First-principles data

PBEsol gives the band of the Si-O stretch of OH bonded to Si (mixed with the motion of the slab's own bonds; 5 modes per cell) at the reacting site after the step O-SiMe3* + Si2Cl6 → O-Si(SiCl3)Cl2* + SiMe3Cl (earlier: SiMe3(NMe2) binds at O-H and loses NMe2 as HNMe2; SiCl3 = trichlorosilyl) on α-cristobalite SiO2(101) with 4.9 single silanols per nm² (1.6 nm² cell) (remark: the product may have lower forms) a mean internuclear distance r of the bonds taking part in the stretch of 1.631 angstrom. rev-vdW-DF2 predicts that the band of the N-H stretch of hydrogen-bonded NH2 bonded to Si (one mode per cell) at the reacting site before the step N-HfCl(NH2)2* + NH3 → N-Hf(NH2)3* + HCl (earlier: HfCl4 binds at N-H and loses Cl as HCl, then NH3 replaces the grafted group's Cl with NH2, releasing HCl (twice)) on β-Si3N4(0001) with 6.0 NH2 and 6.0 NH per nm² (1.5 nm² cell) has a mean internuclear distance r of the bonds taking part in the stretch of 1.036 angstrom.